Computed values

We ran HSE06 on Cl on O's site next to a vacancy of Cu in Cu2O (Pn-3m) (in its lowest form at each charge) (remark: not checked against measurements) and found that its algebraically smallest eigenvalue of P_ij, the elastic dipole tensor, in the 0 charge state (positive if the crystal expands) is 2.6 eV, its intermediate eigenvalue of the elastic dipole tensor in charge state 0 (positive for lattice expansion) is 3.5 eV and its elastic dipole tensor, max. principal value (q = 0, > 0 for expansion) is 3.5 eV.